Simulation summary

Mg2HgSeTe2 (Cm)
functional: DFT (PBEsol)
remark: doubtful
hole eff. mass (directional harmonic avg.): 0.595 m_0

HfZr3Br8 (R3m, No. 160)
functional: rVV10
hole eff. mass (directional harmonic avg.): 0.634 m_0
VRH shear modulus G: 20.99 GPa
VRH Young's modulus: 52.91 GPa
elastic stiffness c11: 111.0 GPa
elastic stiffness c12: 21.59 GPa

NaScH4 (Cmcm, No. 63)
functional: DFT-LDA
remark: doubtful: it relaxed to a cell whose proportions differ from the given one's by over 8%
hole eff. mass (directional harmonic avg.): 0.827 m_0

PbLaO2F (P2_1/m, No. 11)
functional: r2SCAN meta-GGA
hole eff. mass (directional harmonic avg.): 1.249 m_0
VRH shear modulus G: 21.30 GPa
VRH Young's modulus: 54.95 GPa
polycrystalline Poisson's ratio ν (Hill average): 0.290
longitudinal sound speed in the polycrystalline material: 3.290 km s⁻¹